* AcMgGeCl (space group R$\bar{3}$m): r²SCAN+rVV10 V/N 28 Å³ per atom
* RaZnOS (space group Cmcm): DFT (r2SCAN) mean Bader atomic volume of radium 27.5 Å³, mean Bader atomic volume of zinc 11.8 Å³, mean Bader atomic volume of oxygen 14.7 Å³, mean Bader atomic volume of sulfur 28.9 Å³
* Rb3Ce2AcTe6 (space group C2/m): r²SCAN+rVV10 main component V$_{zz}$ of the EFG tensor at Ac 6.73 ×10²¹ V/m², asymmetry parameter η of the Ac EFG tensor 0.03
* Y$_{3}$RhPd$_{2}$In$_{2}$Sn (space group Amm2), 119Sn Mössbauer parameters: DFT (r2SCAN) δ(Sn) relative to CaSnO$_{3}$ or SnO$_{2}$ 1.69 mm/s, Sn quadrupole splitting 0.43 mm/s, main component V$_{zz}$ of the EFG tensor at Sn -5.05 ×10²¹ V/m², asymmetry parameter η of the Sn EFG tensor 0.37